{"compound": "non-crystalline In–Ga–Zn oxide with [In]:[Ga]:[Zn] = 1:3:2", "system": "In atom (with a share of the trapped electrons; neighbours O at 2.10, 2.21, 2.23 and 2.56 Å; nearest metal Zn at 2.57 Å; 2.73 Å from the defect) at interstitial H (charge -1; as a hydroxyl; nearest metals Zn at 2.4 Å, Zn at 2.4 Å, Zn at 2.4 Å, Ga at 2.6 Å and In at 2.7 Å)", "method": "LAK ΔSCF on r2SCAN geometries", "remark": "not checked against measurements; a learned potential made the glass; metals trap two of the electrons, and in HSE06 such forms are almost never as stable as charge +1; includes a lasting rearrangement of the glass; without the cell's charged background, about 0.2 eV higher per unit of positive charge", "ΔBE(In 3d) relative to the In mean in the defect-free film [eV]": -0.86}
{"compound": "non-crystalline In–Ga–Zn oxide with [In]:[Ga]:[Zn] = 2:1:1", "system": "In atom (with a share of the trapped electrons; neighbours O at 2.17, 2.21, 2.25 and 2.44 Å; nearest metal Ga at 3.18 Å; 4.09 Å from the defect) at interstitial H (charge -1; as a hydroxyl; nearest metals Ga at 2.2 Å, Zn at 2.3 Å, In at 2.4 Å, In at 3.0 Å and In at 3.0 Å)", "method": "LAK ΔSCF on r2SCAN geometries", "remark": "not checked against measurements; a learned potential made the glass; it may ionize in a larger cell; metals trap two of the electrons, and in HSE06 such forms are almost never as stable as charge +1; without the cell's charged background, about 0.2 eV higher per unit of positive charge", "ΔBE(In 3d) relative to the In mean in the defect-free film [eV]": -0.96}
{"compound": "a-InGaO (In:Ga = 2:1)", "system": "In atom (neighbours O at 2.09, 2.12, 2.13, 2.18 and 2.21 Å; nearest metal Ga at 3.02 Å), quenched, defect-free, sample ID 7", "method": "HSE06 ΔSCF on r2SCAN geometries", "remark": "not checked against measurements; a learned potential made the glass", "ΔBE(In 3d) relative to the In mean in the defect-free film [eV]": 0.15}
{"compound": "a-InZnO (In:Zn = 2:1)", "system": "In atom (with a share of the trapped electrons; neighbours O at 2.15, 2.25, 2.31 and 2.31 Å; nearest metal In at 2.77 Å; 2.65 Å from the defect) at interstitial H (charge -1; as a hydroxyl; nearest metals In at 2.5 Å, Zn at 2.5 Å, In at 2.6 Å, In at 2.7 Å and In at 3.0 Å)", "method": "HSE06 ΔSCF on r2SCAN geometries", "remark": "not checked against measurements; a learned potential made the glass; it may ionize in a larger cell; metals trap two of the electrons, and in HSE06 such forms are almost never as stable as charge +1; without the cell's charged background, about 0.2 eV higher per unit of positive charge", "ΔBE(In 3d) relative to the In mean in the defect-free film [eV]": -0.13}
{"compound": "amorphous In-Ga-Zn oxide (In:Ga:Zn = 5:1:6)", "system": "In atom (neighbours O at 2.11, 2.11, 2.12, 2.18 and 2.18 Å; nearest metal Zn at 3.02 Å; 2.19 Å from the defect) at an O vacancy (charge +2; the missing O was bonded to 2 In and 2 Zn; nearest metals Zn at 2.1 Å, In at 2.2 Å, In at 2.3 Å, Zn at 2.4 Å and Zn at 3.2 Å)", "method": "r2SCAN ΔSCF", "remark": "not checked against measurements; a learned potential made the glass; without the cell's charged background, about 0.2 eV higher per unit of positive charge", "ΔBE(In 3d) relative to the In mean in the defect-free film [eV]": 0.09}
{"compound": "a-InZnO (In:Zn = 5:1)", "system": "In atom (with a share of the trapped electrons; neighbours O at 2.10, 2.15, 2.19, 2.33 and 2.60 Å; nearest metal In at 3.10 Å; 1.85 Å from the defect) at an O vacancy (charge 0; the missing O was bonded to 3 In; nearest metals In at 1.7 Å, In at 1.8 Å, In at 2.1 Å, In at 3.5 Å and In at 3.8 Å)", "method": "HSE06 ΔSCF on r2SCAN geometries", "remark": "not checked against measurements; a learned potential made the glass; it may ionize in a larger cell", "ΔBE(In 3d) relative to the In mean in the defect-free film [eV]": -0.30}
{"compound": "amorphous In-Zn oxide (In:Zn = 1:2)", "system": "In atom (neighbours O at 2.10, 2.10, 2.12, 2.23 and 2.24 Å; nearest metal Zn at 2.98 Å; 2.97 Å from the defect) at an O vacancy (charge +2; the missing O was bonded to 2 In and 2 Zn; nearest metals Zn at 2.2 Å, Zn at 2.7 Å, In at 2.8 Å, In at 3.0 Å and Zn at 3.1 Å)", "method": "LAK ΔSCF on r2SCAN geometries", "remark": "not checked against measurements; a learned potential made the glass; without the cell's charged background, about 0.2 eV higher per unit of positive charge", "ΔBE(In 3d) relative to the In mean in the defect-free film [eV]": 0.14}
{"compound": "amorphous InGaZnO4 with a low mass density of 4.75 g cm⁻³", "system": "metal atom (of those within 4 Å) whose 1s level changes most at an O vacancy (charge +2)", "method": "r2SCAN ΔSCF", "remark": "not checked against measurements; a learned potential made the glass; without the cell's charged background, about 0.2 eV higher per unit of positive charge; some sites aren't minima in HSE06; some sites include a lasting rearrangement of the glass", "In 3d XPS binding-energy shift from the element's average in the defect-free film (mean over 13 In-occupied sites) [eV]": 0.64, "In 3d BE shift vs. the defect-free film's In mean (lowest of 13 In sites) [eV]": 0.04, "highest indium 3d binding-energy shift among the 13 sites occupied by indium, with that element's mean in the defect-free film taken as zero [eV]": 1.08, "average In 3d chemical shift for indium bonded to 5 O (4 sites, relative to the mean indium binding energy in the defect-free film) [eV]": 0.64}
{"compound": "amorphous In-Ga oxide (In:Ga = 1:1)", "system": "metal with a share of the trapped electrons at an O vacancy (charge 0)", "method": "r2SCAN ΔSCF", "remark": "not checked against measurements; a learned potential made the glass; some sites may ionize in a larger cell; some sites aren't minima in HSE06; some sites include a lasting rearrangement of the glass", "average In 3d chemical shift for indium bonded to 5 O (7 sites, relative to the mean indium binding energy in the defect-free film) [eV]": -0.43}
{"compound": "amorphous Al2O3 on amorphous InGaZn4O7", "system": "In atom (bonded to 6 O at 2.12 to 2.47 Å; bonded to the added O; 0.5 Å into the amorphous InGaZn4O7 from the interface) at interstitial O (charge -2; 0.3 Å into the amorphous Al2O3 from the interface) in a stack", "method": "PBEsol ΔSCF on HSE06 geometries", "remark": "atoms' shifts narrowly missed their lab check; one small model of the interface; includes a wider rearrangement of the stack; atoms move off their sites", "core-level shift (CLS) of In 3d from its mean binding energy inside the pristine (defect-free) amorphous InGaZn4O7 [eV]": 0.13, "In 3d binding energy shift due to initial-state effects, relative to the line averaged over the interior of the amorphous InGaZn4O7 before the defect is introduced [eV]": 0.00, "final-state relaxation component of the indium 3d photoemission shift from the average line inside the amorphous InGaZn4O7 before the defect is introduced [eV]": 0.13}
{"compound": "amorphous Al2O3 on an amorphous InGaZnO4 substrate", "system": "In atom (bonded to 5 O at 2.04 to 2.46 Å; 2.9 Å from the defect's centre; 1.0 Å into the amorphous InGaZnO4 from the interface) at an O vacancy with added H (charge +3; 1.6 Å into the amorphous InGaZnO4 from the interface) in a stack", "method": "r2SCAN ΔSCF on HSE06 geometries", "remark": "atoms' shifts narrowly missed their lab check; one small model of the interface; includes a wider rearrangement of the stack; an unsure alignment; atoms move off their sites; the passivant doesn't stay bonded at the defect", "In 3d core-level shift relative to the same atom in the defect-free structure [eV]": 0.56}
{"compound": "non-crystalline In–Ga–Zn oxide with [In]:[Ga]:[Zn] = 3:2:1", "system": "In atom (neighbours O at 2.09, 2.12, 2.15, 2.24, 2.28 and 2.30 Å; nearest metal Ga at 3.01 Å), quenched, defect-free, sample ID 4", "method": "HSE06 ΔSCF on r2SCAN geometries", "remark": "not checked against measurements; a learned potential made the glass", "ΔBE(In 3d) relative to the In mean in the defect-free film [eV]": -0.14}
{"compound": "non-crystalline In–Ga–Zn oxide with [In]:[Ga]:[Zn] = 2:3:1", "system": "In atom (with a share of the trapped electrons; neighbours O at 2.11, 2.14, 2.16 and 2.24 Å; nearest metal In at 2.75 Å; 4.32 Å from the defect) at interstitial H (charge -1; as a hydroxyl; nearest metals Ga at 2.5 Å, In at 2.7 Å, Ga at 2.9 Å, In at 2.9 Å and Ga at 3.1 Å)", "method": "LAK ΔSCF on r2SCAN geometries", "remark": "not checked against measurements; a learned potential made the glass; metals trap two of the electrons, and in HSE06 such forms are almost never as stable as charge +1; without the cell's charged background, about 0.2 eV higher per unit of positive charge", "ΔBE(In 3d) relative to the In mean in the defect-free film [eV]": -0.34}
{"compound": "amorphous In-Ga-Zn oxide (In:Ga:Zn = 1:2:1)", "system": "In atom (neighbours O at 2.04, 2.12, 2.15, 2.17 and 2.19 Å; nearest metal Ga at 3.06 Å), defect-free, quenched sample 8", "method": "LAK ΔSCF on r2SCAN geometries", "remark": "not checked against measurements; a learned potential made the glass", "ΔBE(In 3d) relative to the In mean in the defect-free film [eV]": 0.39}
{"compound": "a-InZnO (In:Zn = 1:3)", "system": "In atom (with a share of the trapped electrons; neighbours O at 2.21, 2.24 and 2.31 Å; nearest metal Zn at 2.84 Å; 2.73 Å from the defect) at interstitial H (charge -1; as a hydroxyl; nearest metals Zn at 2.3 Å, Zn at 2.4 Å, Zn at 2.4 Å, In at 2.7 Å and Zn at 2.8 Å)", "method": "LAK ΔSCF on r2SCAN geometries", "remark": "not checked against measurements; a learned potential made the glass; it may ionize in a larger cell; metals trap two of the electrons, and in HSE06 such forms are almost never as stable as charge +1; includes a lasting rearrangement of the glass; without the cell's charged background, about 0.2 eV higher per unit of positive charge", "ΔBE(In 3d) relative to the In mean in the defect-free film [eV]": -0.59}
{"compound": "InP (indium phosphide)", "system": "substitutional Cd on the In site next to substitutional N on the P site (CdIn–NP), charge -1, atom: In with 1 N at 2.21 Å and 3 P at 2.59 to 2.60 Å, 2.2 Å from the defect", "method": "r2SCAN ΔSCF", "remark": "such values missed their lab check, which had only other elements; one k-point can split like atoms by about 0.3 eV", "In 3d BE shift vs. pristine crystal [eV]": -0.19, "initial-state component of the indium 3d XPS chemical shift, referenced to the defect-free host [eV]": -0.28, "final-state contribution to the In 3d core-level shift relative to the perfect crystal [eV]": 0.09}
{"compound": "amorphous In-Ga-Zn oxide (In:Ga:Zn = 1:1:2)", "system": "In atom (neighbours O at 2.04, 2.05, 2.07 and 2.14 Å; nearest metal Zn at 3.03 Å; 2.16 Å from the defect) at an O vacancy (charge +2; the missing O was bonded to 1 In, 1 Ga and 1 Zn; nearest metals In at 2.2 Å, Ga at 2.3 Å, Zn at 2.4 Å, Zn at 3.2 Å and Zn at 3.3 Å)", "method": "HSE06 ΔSCF on r2SCAN geometries", "remark": "not checked against measurements; a learned potential made the glass; without the cell's charged background, about 0.2 eV higher per unit of positive charge", "ΔBE(In 3d) relative to the In mean in the defect-free film [eV]": 0.94}
{"compound": "amorphous In-Ga-Zn oxide (In:Ga:Zn = 1:4:1)", "system": "In atom (neighbours O at 2.03, 2.06, 2.08, 2.11 and 2.36 Å; nearest metal Ga at 3.05 Å), defect-free, quenched sample 3", "method": "LAK ΔSCF on r2SCAN geometries", "remark": "not checked against measurements; a learned potential made the glass", "ΔBE(In 3d) relative to the In mean in the defect-free film [eV]": -0.45}
{"compound": "β-Ga2O3", "space_group": "C2/m", "system": "In on Ga's site next to Li on Ga's site, charge -2, on the Ga site with 6 O at 1.94 to 2.07 Å, atom: In with 6 O at 2.10 to 2.22 Å, part of the defect", "method": "PBEsol ΔSCF on r2SCAN geometries", "remark": "such values missed their lab check, which had only other elements", "ΔE_B(In 3d) relative to In_Ga (q = 0) [eV]": -0.87}
{"compound": "amorphous In-Ga-Zn oxide (In:Ga:Zn = 2:1:2)", "system": "In atom (neighbours O at 2.03, 2.06, 2.11, 2.24 and 2.46 Å; nearest metal Zn at 3.08 Å), defect-free, quenched sample 6", "method": "LAK ΔSCF on r2SCAN geometries", "remark": "not checked against measurements; a learned potential made the glass", "ΔBE(In 3d) relative to the In mean in the defect-free film [eV]": 0.21}
{"compound": "non-crystalline In–Ga–Zn oxide with [In]:[Ga]:[Zn] = 1:3:6", "system": "In atom (with a share of the trapped electrons; neighbours O at 2.07, 2.18, 2.27 and 2.44 Å; nearest metal Ga at 2.59 Å; 2.16 Å from the defect) at an O vacancy holding one H (charge -1; as H on metal; the missing O was bonded to 1 In, 1 Ga and 2 Zn; nearest metals Zn at 1.9 Å, Zn at 2.0 Å, Ga at 2.0 Å, In at 2.2 Å and Zn at 2.8 Å)", "method": "r2SCAN ΔSCF", "remark": "not checked against measurements; a learned potential made the glass; it may ionize in a larger cell; metals trap two of the electrons, and in HSE06 such forms are almost never as stable as charge +1; without the cell's charged background, about 0.2 eV higher per unit of positive charge", "ΔBE(In 3d) relative to the In mean in the defect-free film [eV]": -0.65}
{"compound": "CuAu-I ordered InGaAs2", "space_group": "P-4m2", "system": "substitutional Te on the As site next to an In vacancy (TeAs–VIn), In and Ga in alternate (001) planes (the real alloy is mostly random), charge -2, atom: In with 3 As at 2.62 to 2.63 Å and 1 Te at 2.81 Å, 2.8 Å from the defect", "method": "HSE06 ΔSCF on r2SCAN geometries", "remark": "such values missed their lab check, which had only other elements; one k-point can split like atoms by about 0.3 eV", "In 3d BE shift vs. pristine crystal [eV]": -0.26}